## monoclinic hafnium oxide, silicon interstitial (Si_i)
r²SCAN with HSE06 band edges results
remark: further charges may be stable
charge-state transition level (2+/4+) referenced to the VBM: 3.18 eV
charge-state transition level (2+/4+) under the CBM: 2.51 eV
charge-state transition level (0/2+) referenced to the VBM: 4.55 eV
charge-state transition level (0/2+) under the CBM: 1.14 eV

## SrY2S4 (Pnma, orthorhombic), substitutional lanthanum impurity at the strontium site (LaSr), in the growth environment that most promotes this defect
r²SCAN with HSE06 band edges results
formation energy with the Fermi level at midgap: -1.02 eV